First-principles data

[r2SCAN+SOC] ThCaLi₂Cl₈ in P1̄: spin splitting of the valence band = 0.00 meV, VB spin-splitting coefficient α = 0.00 eV Å, spin-orbit-induced spin splitting in the conduction band = 0.00 meV, spin-splitting coefficient αCB = 0.00 eV Å